[DFT-r2SCAN] MgCd3SeTe3 [Amm2], neutral Se vacancy (V_Se), 32-atom cell, from the pure elements: energy of formation = 3.1 eV